First-principles data

amorphous In-Ga-Zn-O (In:Ga:Zn = 5:1:6), O atom (bonded to 1 In, 1 Ga and 1 Zn; 2.75 Å from the defect) at interstitial H (charge -1; as a hydroxyl; nearest metals Zn at 2.5 Å, Zn at 2.6 Å, Ga at 2.7 Å, In at 2.7 Å and In at 2.8 Å) by HSE06 on r2SCAN geometries (remark: such values missed their lab check; a learned potential made the glass; it may ionize in a larger cell; metals trap two of the electrons, and in HSE06 such forms are almost never as stable as charge +1; includes a lasting rearrangement of the glass) -> C_Q (e²qQ/h) of ¹⁷O 3.62 MHz
amorphous InGaZnO4 of low density (5.24 g/cm³), O atom (bonded to 1 In, 2 Ga and 1 Zn; 3.69 Å from the defect) at an O vacancy with one H 2.4 Å away (charge -1; as H on metal; the missing O was bonded to 1 Ga and 2 Zn; the metals nearest to the vacant site are Zn at 1.5 Å, Ga at 1.6 Å, Zn at 1.6 Å, Zn at 3.5 Å and Ga at 3.6 Å) by r²SCAN (remark: such values missed their lab check; a learned potential made the glass; metals trap two of the electrons, and in HSE06 such forms are almost never as stable as charge +1) -> C_Q (e²qQ/h) of ¹⁷O 3.86 MHz, electric field gradient asymmetry parameter 0.61
amorphous In-Ga-Zn-O (In:Ga:Zn = 3:2:1), O atom (bonded to 4 In; 3.20 Å from the defect) at an O vacancy holding two H (charge +2; as one H on metal and a hydroxyl; the missing O was bonded to 2 In and 1 Ga; nearest metals In at 2.0 Å, In at 2.1 Å, Ga at 2.8 Å, Ga at 3.0 Å and Ga at 3.4 Å) by r²SCAN (remark: such values missed their lab check; a learned potential made the glass; the sign means little, as η is near 1) -> C_Q (e²qQ/h) of ¹⁷O -1.02 MHz, electric field gradient asymmetry parameter 0.99
indium gallium oxide (amorphous, 1 In per 5 Ga), O atom (bonded to 1 In and 2 Ga; 2.61 Å from the defect) at an O vacancy (charge +2; the missing O was bonded to 3 Ga; nearest metals Ga at 2.2 Å, Ga at 2.3 Å, Ga at 2.3 Å, Ga at 3.4 Å and In at 3.4 Å) by LAK on r2SCAN geometries (remark: such values missed their lab check; a learned potential made the glass) -> C_Q (e²qQ/h) of ¹⁷O 4.41 MHz